When the (11-20) surface plane of HfTi₂SiC₄ (space group P3m1) (d_slab = 8.4 Å) is calculated with r²SCAN, the CBM depth below vacuum is 2.9 eV.
When the (100) surface plane of ordered Cd₀.₂Hg₀.₈Se₀.₈Te₀.₂ (space group I-4m2) (d_slab = 8.8 Å) is calculated with vdW-DF-cx, the CBM depth below vacuum is 4.7 eV.
When the (100) surface plane of CsPb₂Cl₅ (space group Immm) (d_slab = 6.5 Å) is calculated with HSE06, the CBM depth below vacuum is 2.7 eV.
We ran HSE06 on the (100) surface plane of KLiZnTe₂ (space group I-4m2) (d_slab = 4.3 Å) and found that its CBM depth below vacuum is 2.4 eV.
When a sheet of ScSe₂ is calculated with r²SCAN, the CBM depth below vacuum is 4.4 eV.
We ran HSE06 on the (10-10) surface plane of AgAlO₂ (silver aluminate) (space group P6₃/mmc) (d_slab = 10.0 Å) and found that its CBM depth below vacuum is 3.4 eV.
When a sheet of PdSeO3 is calculated with HSE03, the CBM depth below vacuum is 3.9 eV.
We ran PBEsol on the (010) surface plane of Na₂CN₂ (disodium cyanamide) (space group C2/m) (d_slab = 9.9 Å) and found that its CBM depth below vacuum is 1.5 eV.
We ran r²SCAN+SOC on the (100) surface plane of CaYAgS₃ (space group P2₁/m) (d_slab = 7.3 Å) and found that its CBM depth below vacuum is 4.0 eV.
When the (110) surface plane of PbClBr (space group Pnma) (d_slab = 7.8 Å) is calculated with r²SCAN, the CBM depth below vacuum is 3.3 eV.
We ran r²SCAN on the (010) surface plane of La₃ScO₆ (space group Amm2) (d_slab = 18.7 Å) and found that its CBM depth below vacuum is 1.4 eV.
When the (11-20) surface of BaRu2O6 (space group P-31m) (5.3 Å film) is calculated with HSE06 (remark: doubtful: this k-mesh is coarse for a metal), the CBM depth below vacuum is 4.9 eV.
When a sheet of VPt₂SSe₅ is calculated with PBEsol (remark: doubtful), the CBM depth below vacuum is 4.8 eV.
When the (10-11) surface plane of Li₂CaAg₂As₂ (space group R-3m) (d_slab = 11.2 Å) is calculated with r²SCAN+SOC, the CBM depth below vacuum is 3.2 eV.
When the (101) surface plane of Sr₃Ga₂O₆ (space group I4/mmm) (d_slab = 7.6 Å) is calculated with r²SCAN, the CBM depth below vacuum is 3.1 eV.
We ran HSE06 on the (100) surface of Cs2AuMnBr6 (space group I4/mmm) (3.9 Å film) and found that its CBM depth below vacuum is 5.1 eV.
When the (010) surface plane of α-lead dioxide (d_slab = 5.9 Å) is calculated with HSE12s, the CBM depth below vacuum is 7.2 eV.
When the (100) surface plane of Ag₂AlBSe₄ (space group I-4) (d_slab = 5.8 Å) is calculated with HSE03, the CBM depth below vacuum is 4.3 eV.
We ran HSE06 on the (10-10) surface plane of In₆N₃PAs₂ (space group P31m) (d_slab = 11.5 Å) and found that its CBM depth below vacuum is 4.7 eV.
We ran rVV10 on a sheet of 14H-lead(II) iodide (space group P3m1) (3L) and found that its CBM depth below vacuum is 4.1 eV.
When the (11-20) surface plane of RbPtO₆I (space group P312) (d_slab = 7.8 Å) is calculated with r²SCAN, the CBM depth below vacuum is 5.2 eV.
We ran r²SCAN+D3(BJ) on the (100) surface of In2AlNAs2 (space group I-4m2) (7.9 Å film) and found that its CBM depth below vacuum is 4.7 eV.
We ran PBEsol on the (100) surface plane of ordered Ga₀.₈Al₀.₂P₀.₈As₀.₂ (space group I-4m2) (d_slab = 5.8 Å) and found that its CBM depth below vacuum is 5.1 eV.
We ran LDA on a sheet of LiCdI₃ (space group C2/m) (1-layer-thick film) and found that its CBM depth below vacuum is 3.7 eV.